NaPbLaBr6 (P3) | MACE-MPA-0 (machine-learned potential) | elastic constant C44: 17.85 GPa | Poisson's ratio (Hill average): 0.306 | longitudinal speed of sound in a polycrystal: 2.937 km/s | transverse speed of sound in a polycrystal: 1.552 km/s | elastic Debye temperature: 166.8 K
PbAgTeF (No. 129) | SevenNet-l3i5 (machine-learned potential) | elastic constant C44: 0.44 GPa | Poisson's ratio (Hill average): 0.448 | longitudinal speed of sound in a polycrystal: 2.442 km/s | transverse speed of sound in a polycrystal: 0.750 km/s | elastic Debye temperature: 88.70 K
NbTiBa2O6 (No. 123) | MACE-MPA-0 (machine-learned potential) | elastic constant C44: 85.17 GPa | Poisson's ratio (Hill average): 0.266 | longitudinal speed of sound in a polycrystal: 6.679 km/s | transverse speed of sound in a polycrystal: 3.771 km/s | elastic Debye temperature: 520.7 K
VBaAsO6 (No. 149) | PET-MAD-S 1.6 (machine-learned potential) | elastic constant C44: 36.19 GPa | Poisson's ratio (Hill average): 0.325 | longitudinal speed of sound in a polycrystal: 5.889 km/s | transverse speed of sound in a polycrystal: 3.001 km/s | elastic Debye temperature: 417.8 K
Mg7S2Te5 (R3m) | MACE-MPA-0 (machine-learned potential) | elastic constant C44: 11.71 GPa | Poisson's ratio (Hill average): 0.349 | longitudinal speed of sound in a polycrystal: 4.338 km/s | transverse speed of sound in a polycrystal: 2.088 km/s | elastic Debye temperature: 222.4 K
TeAsBr (No. 156) | PET-MAD-S 1.6+D3(BJ) (machine-learned potential) | elastic constant C44: 12.61 GPa | Poisson's ratio (Hill average): 0.231
MnNiS2 (R-3m) | PET-OMat-S (machine-learned potential) | elastic constant C44: 6.31 GPa | Poisson's ratio (Hill average): 0.376
Ga2In2AsSb3 (No. 156) | PET-OMat-S (machine-learned potential) | elastic constant C44: 16.87 GPa | Poisson's ratio (Hill average): 0.292 | Vickers hardness (empirical estimate): 2.949 GPa | longitudinal speed of sound in a polycrystal: 3.548 km/s | transverse speed of sound in a polycrystal: 1.922 km/s | elastic Debye temperature: 201.6 K
Mn2P (P63/mmc) | PET-OMat-S (machine-learned potential) | elastic constant C44: 111.4 GPa | Poisson's ratio (Hill average): 0.262 | longitudinal speed of sound in a polycrystal: 6.437 km/s | transverse speed of sound in a polycrystal: 3.655 km/s | elastic Debye temperature: 531.9 K
Ag3Pt2 (No. 139) | SevenNet-0 (machine-learned potential) | elastic constant C44: 33.43 GPa | Poisson's ratio (Hill average): 0.412 | longitudinal speed of sound in a polycrystal: 3.498 km/s | transverse speed of sound in a polycrystal: 1.354 km/s | elastic Debye temperature: 178.3 K
AlInB2P4 (No. 121) | MACE-MPA-0 (machine-learned potential) | elastic constant C44: 39.31 GPa | Poisson's ratio (Hill average): 0.314 | Vickers hardness (empirical estimate): 5.084 GPa | longitudinal speed of sound in a polycrystal: 5.915 km/s | transverse speed of sound in a polycrystal: 3.081 km/s | elastic Debye temperature: 400.6 K
Zn5Zr4Hf (No. 123) | PET-OMat-S (machine-learned potential) | elastic constant C44: 67.55 GPa | Poisson's ratio (Hill average): 0.337 | longitudinal speed of sound in a polycrystal: 4.503 km/s | transverse speed of sound in a polycrystal: 2.234 km/s | elastic Debye temperature: 282.3 K
Ni5Co4Ru (No. 156) | PET-OMat-S (machine-learned potential) | elastic constant C44: 72.33 GPa | Poisson's ratio (Hill average): 0.299 | longitudinal speed of sound in a polycrystal: 5.758 km/s | transverse speed of sound in a polycrystal: 3.081 km/s | elastic Debye temperature: 457.7 K
CoRuSi (No. 129) | MACE-MPA-0 (machine-learned potential) | elastic constant C44: 103.0 GPa | Poisson's ratio (Hill average): 0.344 | longitudinal speed of sound in a polycrystal: 5.863 km/s | transverse speed of sound in a polycrystal: 2.860 km/s | elastic Debye temperature: 416.3 K
AlCu14Mn (No. 123) | SevenNet-l3i5 (machine-learned potential) | elastic constant C44: 56.23 GPa | Poisson's ratio (Hill average): 0.389 | longitudinal speed of sound in a polycrystal: 4.881 km/s | transverse speed of sound in a polycrystal: 2.084 km/s | elastic Debye temperature: 304.8 K
Ag2NiCo (No. 187) | EAM (force field) | elastic constant C44: 33.68 GPa | Poisson's ratio (Hill average): 0.363 | longitudinal speed of sound in a polycrystal: 4.429 km/s | transverse speed of sound in a polycrystal: 2.056 km/s | elastic Debye temperature: 283.3 K
Y2La2O4I3Br (No. 107) | MACE-MPA-0+D3(BJ) (machine-learned potential) | elastic constant C44: 16.78 GPa | Poisson's ratio (Hill average): 0.206
NiCoZr2Si2 (No. 166) | PET-OMat-S (machine-learned potential) | elastic constant C44: 45.02 GPa | Poisson's ratio (Hill average): 0.369 | longitudinal speed of sound in a polycrystal: 5.514 km/s | transverse speed of sound in a polycrystal: 2.513 km/s | elastic Debye temperature: 329.1 K
BaFeSbO6 (P312) | SevenNet-0 (machine-learned potential) | elastic constant C44: 25.78 GPa | Poisson's ratio (Hill average): 0.357 | longitudinal speed of sound in a polycrystal: 4.418 km/s | transverse speed of sound in a polycrystal: 2.085 km/s | elastic Debye temperature: 279.6 K
Ru3WNb2Ti2 (No. 99) | SevenNet-0 (machine-learned potential) | elastic constant C44: 34.89 GPa | Poisson's ratio (Hill average): 0.419 | longitudinal speed of sound in a polycrystal: 5.036 km/s | transverse speed of sound in a polycrystal: 1.879 km/s | elastic Debye temperature: 252.7 K
Hf2O (No. 164) | PET-OMAD-S (machine-learned potential) | elastic constant C44: 99.52 GPa | Poisson's ratio (Hill average): 0.274 | longitudinal speed of sound in a polycrystal: 4.541 km/s | transverse speed of sound in a polycrystal: 2.535 km/s | elastic Debye temperature: 340.7 K
MoSc2O6 (No. 121) | PET-OMat-S (machine-learned potential) | elastic constant C44: 47.66 GPa | Poisson's ratio (Hill average): 0.332 | longitudinal speed of sound in a polycrystal: 7.144 km/s | transverse speed of sound in a polycrystal: 3.580 km/s | elastic Debye temperature: 516.4 K
AlCo8Nb2Ta (No. 160) | MACE-MPA-0 (machine-learned potential) | elastic constant C44: 64.70 GPa | Poisson's ratio (Hill average): 0.356 | longitudinal speed of sound in a polycrystal: 5.732 km/s | transverse speed of sound in a polycrystal: 2.712 km/s | elastic Debye temperature: 391.5 K
Ta5Mn4Rh (P4/mmm) | MACE-MPA-0 (machine-learned potential) | elastic constant C44: 94.87 GPa | Poisson's ratio (Hill average): 0.340 | longitudinal speed of sound in a polycrystal: 4.971 km/s | transverse speed of sound in a polycrystal: 2.445 km/s | elastic Debye temperature: 333.8 K